WMo2Pt intermetallic in Amm2 | N12 | density of states within about 0.4 eV of the Fermi energy 0.852 states/eV per atom
Mg3RhCu2 intermetallic in P-3m1, (10-10)-oriented surface, thickness t = 11.4 Å | r²SCAN+D3(BJ)-ATM (remark: doubtful) | density of states within about 0.2 eV of the Fermi energy 0.354 states/eV per atom
Cr2InCl6 (chromium indium chloride) in P-31m, (11-20)-oriented surface, thickness t = 12.4 Å | PBEsol | work function φ 5.3 eV
AgCuSn intermetallic in F-43m, (110)-oriented surface, thickness t = 4.3 Å | PBEsol | surface energy per unit area 1.0 J m⁻²
Zr3In intermetallic, (0001)-cut slab, with a thickness of about 10 Å | HSE06 | work function φ 4.0 eV
Mn2Cl2BrI in Cm, V_I^{0}, simulation box of 24 atoms | r2SCAN | M_tot per cell 1 μB | maximum local spin moment 4.581 μB
GaAl2AsSb2(100) surface in I-4m2, thickness t = 4.2 Å | r²SCAN+D3(BJ)-ATM | surface energy per unit area 0.6 J m⁻²
Ba5SrTa2N6 in Amm2 | GW (G0W0 from r²SCAN) | calculated bandgap energy 1.3 eV
Ca3AuSn3Ge2 in P-62m, (10-10) surface, 19.6 Å film | HISS | work function φ 3.1 eV
Ti3Rh2Pt2 intermetallic in C2/m, (001)-oriented surface, thickness t = 12.6 Å | PBEsol | work function φ 4.5 eV
Ta3Pd intermetallic in Pm-3n | r2SCAN | density of states within about 0.4 eV of the Fermi energy 0.958 states/eV per atom
Mg4La5Ag intermetallic in P4/mmm, Ag_i^{0}, 40 atoms per supercell, pure elements as reference | PET-OMat-S (machine-learned potential) | formation energy E_f 0.7 eV
SrPb3Ti4O12 (strontium lead titanium oxide) in Amm2, V_O^{0} (site 3 of 5), 40 atoms per supercell, pure elements as reference | AM05 (remark: doubtful: it includes the strain energy of another functional's geometry) | formation energy E_f 5.3 eV
Sr2CaAu2 intermetallic in P4/mbm, Sr_Ca^{0}, simulation box of 40 atoms | PBEsol | density of states within about 0.4 eV of the Fermi energy 0.579 states/eV per atom
TiInSn in P21/m | PBEsol | cell volume per atom 20 Å3/atom
InGa3Se3S, Ga_In^{0} in a sheet, simulation box of 32 atoms | r2SCAN | height difference Δz between the highest and lowest atoms 5.087 Å | average outward displacement of the defect's nearest neighbors -0.160 Å | maximum displacement of a host atom from its unrelaxed position 0.175 Å
Al2AsSb(110) surface in Amm2, thickness t = 7.7 Å | PBEsol | mean nearest-neighbour (NN) spacing 2.532 Å | film thickness (nucleus to nucleus) 7.624 Å | smallest interatomic separation 2.359 Å
MgAl2B6, (10-10) film, about 14 Å thick ({11-20} on the underlying hexagonal axes), with Sn for the outermost Al | HSE06 | density of states within about 0.2 eV of the Fermi energy 0.142 states/eV per atom
Sc4N2Se3 in C2/m, V_Sc^{0} (11-fold site), simulation box of 27 atoms | r2SCAN | maximum local spin moment 0.653 μB
Ga5Al2As5Sb2 in Cm, V_Sb^{0} (next to 3 Al and 1 Ga), 42 atoms per supercell, pure elements as reference | MS-PBEl (remark: doubtful: it includes the strain energy of another functional's geometry) | formation energy E_f 2.4 eV
Ti3TaC2N2 in R-3m, neutral Ta vacancy, 32-atom cell, from the pure elements | r²SCAN+SOC | formation energy E_f 5.4 eV
Bi2Te3, neutral Te vacancy (site 3 of 3) in a sheet, 30-atom cell, Bi-rich | BLYP (remark: doubtful: it includes the strain energy of another functional's geometry) | formation energy E_f 0.8 eV
Sc2RuSn in P4/mmm | PBEsol (remark: without LO-TO splitting) | highest Γ-point phonon frequency 288 cm⁻¹
YSc2Sb3 (yttrium scandium antimonide) in I4/mmm, (100)-oriented surface, thickness t = 4.2 Å | r2SCAN | ionization potential (IP) 4.6 eV